Compound & Space group & System & Theory & Result \\
\hline
K2AlF6 & P-3m1 & (10-10) surface, 9.7 Å film & SG4 & work function 7.15 eV \\
delta′-NbN & P63/mmc & Co substituting for Nb, 1 in 24 & r²SCAN+rVV10 & substitutional energy 3.26 eV \\